Calculated properties

m-ZrO₂, complex of the oxygen vacancy and chlorine on the oxygen site (V_O–Cl_O), charge 0, spin 1/2, on the O site with 3 Zr at a mean 2.09 Å and the O site with 3 Zr at a mean 2.09 Å, about C1 symmetry, nucleus: Zr with 5 O at 2.11 to 2.34 Å and 1 Cl at 2.42 Å, with the most spin by r2SCAN on HSE06 geometries (remark: hardly checked against measurements for such a metal; the orbital term is left out, and may be large; the isotropic part lacks core polarization; in a test radical the isotropic part was over 25% off the all-electron value) => ⁹¹Zr dipolar hyperfine term T (A∥ = a_iso + 2T) 10.2 MHz
ordered Hf₀.₅Zr₀.₅O₂ (Pc), complex of hydrogen in an interstitial position and gallium on the hafnium site (Hᵢ–Ga_Hf), polar orthorhombic phase, Hf and Zr in alternate (001) planes, charge +1, spin 1/2, about C1 symmetry, nucleus: Zr with 7 O at 2.04 to 2.28 Å, 2.14 Å from the atom with the most spin by r2SCAN on HSE06 geometries (remark: a lower, rearranged state exists; the isotropic part lacks core polarization; in a test radical the isotropic part was over 25% off the all-electron value) => ⁹¹Zr dipolar hyperfine term T (A∥ = a_iso + 2T) -0.36 MHz